{"formula": "low-density amorphous InGaZnO4 (5.53 g/cm³)", "case": "Zn atom (bonded to 4 O; 3.43 Å from the defect) at an O vacancy (charge +2; the missing O was bonded to 1 In, 1 Ga and 1 Zn; nearest metals Ga at 1.8 Å, Zn at 1.8 Å, In at 2.2 Å, Zn at 2.8 Å and Zn at 3.3 Å)", "xc": "DFT-r2SCAN", "remark": "such values missed their lab check; a learned potential made the glass", "C_Q (e²qQ/h) of ⁶⁷Zn [MHz]": 33.5, "electric field gradient asymmetry parameter": 0.41}
{"formula": "a-InZnO (In:Zn = 1:3)", "case": "Zn atom (bonded to 4 O; 3.99 Å from the defect) at an O vacancy holding one H (charge +1; as H on metal; the missing O was bonded to 1 In and 3 Zn; nearest metals Zn at 1.7 Å, In at 2.1 Å, Zn at 2.2 Å, Zn at 2.5 Å and Zn at 3.1 Å)", "xc": "HSE06 on r2SCAN geometries", "remark": "such values missed their lab check; a learned potential made the glass", "C_Q (e²qQ/h) of ⁶⁷Zn [MHz]": 27.7}
{"formula": "amorphous indium gallium zinc oxide with an atomic ratio of In:Ga:Zn = 1:3:6", "case": "Zn atom (bonded to 5 O; 3.78 Å from the defect) at an O vacancy holding two H (charge +2; as one H on metal and a hydroxyl; the missing O was bonded to 1 In, 1 Ga and 2 Zn; nearest metals Ga at 1.9 Å, Zn at 2.0 Å, Zn at 2.2 Å, In at 3.1 Å and Ga at 3.5 Å)", "xc": "HSE06 on r2SCAN geometries", "remark": "such values missed their lab check; a learned potential made the glass", "C_Q (e²qQ/h) of ⁶⁷Zn [MHz]": 9.5}
{"formula": "amorphous indium gallium zinc oxide with an atomic ratio of In:Ga:Zn = 1:1:2", "case": "Zn atom (bonded to 4 O; to 5 O without the defect; 2.32 Å from the defect) at an O vacancy (charge +2; the missing O was bonded to 1 In and 3 Zn; nearest metals In at 2.1 Å, Zn at 2.3 Å, Zn at 2.5 Å, Zn at 2.8 Å and Ga at 3.4 Å)", "xc": "LAK on r2SCAN geometries", "remark": "such values missed their lab check; a learned potential made the glass", "C_Q (e²qQ/h) of ⁶⁷Zn [MHz]": 24.2}
{"formula": "amorphous indium gallium zinc oxide with an atomic ratio of In:Ga:Zn = 2:1:1", "case": "Zn atom (bonded to 4 O at 1.91 to 2.01 Å), defect-free, melt-quenched sample 3", "xc": "r2SCAN with semicore states", "remark": "such values missed their lab check; a learned potential made the glass", "C_Q (e²qQ/h) of ⁶⁷Zn [MHz]": -17.5}
{"formula": "a-GaZnO (Ga:Zn = 1:1)", "case": "Zn atom (bonded to 4 O; 2.11 Å from the defect) at an O vacancy holding one H (charge -1; as H on metal; the missing O was bonded to 2 Ga and 2 Zn; nearest metals Ga at 1.3 Å, Zn at 1.8 Å, Zn at 2.1 Å, Zn at 3.2 Å and Zn at 3.4 Å)", "xc": "HSE06 on r2SCAN geometries", "remark": "such values missed their lab check; a learned potential made the glass; metals trap two of the electrons, and in HSE06 such forms are almost never as stable as charge +1", "C_Q (e²qQ/h) of ⁶⁷Zn [MHz]": -17.0}
{"formula": "amorphous indium gallium zinc oxide with an atomic ratio of In:Ga:Zn = 3:1:2", "case": "Zn atom (bonded to 4 O at 1.93 to 2.00 Å), defect-free, melt-quenched sample 5", "xc": "r2SCAN with semicore states", "remark": "such values missed their lab check; a learned potential made the glass", "C_Q (e²qQ/h) of ⁶⁷Zn [MHz]": 16.4}
{"formula": "amorphous In-Zn oxide (In:Zn = 1:1)", "case": "Zn atom (bonded to 4 O; 3.30 Å from the defect) at an O vacancy (charge +2; the missing O was bonded to 3 In; nearest metals In at 1.9 Å, In at 2.1 Å, In at 2.6 Å, Zn at 2.9 Å and Zn at 3.3 Å)", "xc": "DFT-r2SCAN", "remark": "such values missed their lab check; a learned potential made the glass; the sign means little, as η is near 1", "C_Q (e²qQ/h) of ⁶⁷Zn [MHz]": 15.5, "electric field gradient asymmetry parameter": 0.94}
{"formula": "amorphous indium gallium zinc oxide with an atomic ratio of In:Ga:Zn = 4:2:3", "case": "Zn atom (bonded to 5 O; 3.75 Å from the defect) at interstitial H (charge -1; as H on metal; nearest metals In at 1.8 Å, Zn at 2.3 Å, In at 2.8 Å, Zn at 3.0 Å and Zn at 3.1 Å)", "xc": "LAK on r2SCAN geometries", "remark": "such values missed their lab check; a learned potential made the glass; usually not the lowest form at this charge", "C_Q (e²qQ/h) of ⁶⁷Zn [MHz]": -10.0}
{"formula": "a-InZnO (In:Zn = 1:5)", "case": "Zn atom (bonded to 4 O; 2.45 Å from the defect) at interstitial H (charge +1; as a hydroxyl; nearest metals Zn at 2.4 Å, Zn at 2.4 Å, Zn at 2.4 Å, Zn at 2.5 Å and Zn at 2.5 Å)", "xc": "DFT-r2SCAN", "remark": "such values missed their lab check; a learned potential made the glass", "C_Q (e²qQ/h) of ⁶⁷Zn [MHz]": 7.7, "electric field gradient asymmetry parameter": 0.55}
{"formula": "amorphous indium gallium zinc oxide with an atomic ratio of In:Ga:Zn = 5:1:6", "case": "Zn atom (bonded to 4 O; 2.53 Å from the defect) at interstitial H (charge +1; as a hydroxyl; nearest metals Zn at 2.4 Å, Zn at 2.5 Å, In at 2.5 Å, Zn at 2.5 Å and Ga at 2.6 Å)", "xc": "LAK on r2SCAN geometries", "remark": "such values missed their lab check; a learned potential made the glass; the sign means little, as η is near 1", "C_Q (e²qQ/h) of ⁶⁷Zn [MHz]": 9.2}
{"formula": "amorphous indium gallium zinc oxide with an atomic ratio of In:Ga:Zn = 1:1:4", "case": "Zn atom (neighbours O at 1.91, 1.94 and 1.97 Å; H at 1.67 Å; nearest metal Zn at 2.82 Å; 1.67 Å from the defect) at an O vacancy holding two H (charge +2; as one H on metal and a hydroxyl; the missing O was bonded to 1 In and 3 Zn; nearest metals Zn at 1.9 Å, Zn at 2.0 Å, Zn at 2.4 Å, In at 2.6 Å and Ga at 3.1 Å)", "xc": "DFT-r2SCAN", "remark": "such values missed their lab check; a learned potential made the glass", "C_Q (e²qQ/h) of ⁶⁷Zn [MHz]": 6.6, "electric field gradient asymmetry parameter": 0.50}
{"formula": "a-GaZnO (Ga:Zn = 1:5)", "case": "Zn atom (bonded to 4 O; 3.62 Å from the defect) at an O vacancy (charge 0; the missing O was bonded to 1 Ga and 2 Zn; nearest metals Ga at 1.6 Å, Zn at 1.6 Å, Zn at 1.7 Å, Zn at 3.2 Å and Ga at 3.3 Å)", "xc": "HSE06 on r2SCAN geometries", "remark": "such values missed their lab check; a learned potential made the glass", "C_Q (e²qQ/h) of ⁶⁷Zn [MHz]": 23.7}
{"formula": "amorphous indium gallium zinc oxide with an atomic ratio of In:Ga:Zn = 1:2:1", "case": "Zn atom (with a share of the trapped electrons; neighbours O at 1.97, 1.97 and 2.20 Å; nearest metal Zn at 2.47 Å; 3.68 Å from the defect) at interstitial H (charge -1; as a hydroxyl; nearest metals Ga at 2.5 Å, Ga at 2.6 Å, Ga at 2.6 Å, In at 2.7 Å and Ga at 3.4 Å)", "xc": "HSE06 on r2SCAN geometries", "remark": "such values missed their lab check; a learned potential made the glass; metals trap two of the electrons, and in HSE06 such forms are almost never as stable as charge +1; includes a lasting rearrangement of the glass", "C_Q (e²qQ/h) of ⁶⁷Zn [MHz]": 24.4, "electric field gradient asymmetry parameter": 0.54}
{"formula": "amorphous Ga-Zn oxide (Ga:Zn = 5:1)", "case": "Zn atom (bonded to 5 O at 1.90 to 2.29 Å), defect-free, quenched sample 2", "xc": "HSE06 on r2SCAN geometries", "remark": "such values missed their lab check; a learned potential made the glass", "C_Q (e²qQ/h) of ⁶⁷Zn [MHz]": -25.0}
{"formula": "amorphous Ga-Zn oxide (Ga:Zn = 1:2)", "case": "Zn atom (bonded to 4 O; 3.26 Å from the defect) at interstitial H (charge -1; as a hydroxyl; nearest metals Zn at 2.5 Å, Zn at 2.7 Å, Zn at 2.8 Å, Ga at 2.9 Å and Ga at 3.0 Å)", "xc": "HSE06 on r2SCAN geometries", "remark": "such values missed their lab check; a learned potential made the glass; it may ionize in a larger cell; metals trap two of the electrons, and in HSE06 such forms are almost never as stable as charge +1", "C_Q (e²qQ/h) of ⁶⁷Zn [MHz]": 23.8}
{"formula": "a-GaZnO (Ga:Zn = 2:1)", "case": "Zn atom (bonded to 4 O; 2.50 Å from the defect) at an O vacancy holding two H (charge +2; as one H on metal and a hydroxyl; the missing O was bonded to 3 Ga; nearest metals Ga at 1.6 Å, Ga at 2.0 Å, Ga at 2.3 Å, Zn at 3.1 Å and Ga at 3.2 Å)", "xc": "DFT-r2SCAN", "remark": "such values missed their lab check; a learned potential made the glass", "C_Q (e²qQ/h) of ⁶⁷Zn [MHz]": 32.5, "electric field gradient asymmetry parameter": 0.77}
{"formula": "amorphous indium gallium zinc oxide with an atomic ratio of In:Ga:Zn = 2:1:2", "case": "Zn atom (bonded to 5 O; to 4 O without the defect; 3.36 Å from the defect) at an O vacancy (charge 0; the missing O was bonded to 1 In, 1 Ga and 1 Zn; nearest metals Ga at 1.5 Å, Zn at 1.6 Å, In at 2.2 Å, Zn at 3.3 Å and Zn at 3.4 Å)", "xc": "DFT-r2SCAN", "remark": "such values missed their lab check; a learned potential made the glass", "C_Q (e²qQ/h) of ⁶⁷Zn [MHz]": 21.0, "electric field gradient asymmetry parameter": 0.88}